Computed values

Formula; Case; Theory; Remark; Electromechanical coupling coefficient k_t² [%]
beryllium- and tin-codoped wurtzite GaN, with 8.33% and 8.33% of cation sites occupied, respectively; stress-free, one quasi-random Ga40Be4Sn4N48 cell; r²SCAN+rVV10; not checked against measurements; 1.7
w-GaN:Y with Y at 33.3% of cation sites; (0001) film at -1% biaxial strain, one quasi-random Ga32Y16N48 cell; DFT (r2SCAN); not checked against measurements; 7.8
zinc- and zirconium-codoped wurtzite AlN, with 16.7% and 16.7% of cation sites occupied, respectively; (0001) film at 0% biaxial strain, one quasi-random Al32Zn8Zr8N48 cell; DFT (LDA); the same calculation in r2SCAN+rVV10 missed its lab check; 14.2
w-Al₀.₇₅Sc₀.₂₅N:Lu with Lu at 2.08% of cation sites; stress-free, one quasi-random Al35Sc12LuN48 cell; DFT (LDA); the same calculation in r2SCAN+rVV10 missed its lab check; 19.4